Computed values

compound  space group  case  theory  remark  computed bandgap energy [eV]
F<sub>2</sub>Fe<sub>2</sub>OPb<sub>2</sub>S<sub>2</sub>  No. 139  (001) plane strained biaxially by -1%  HISS  doubtful  2.42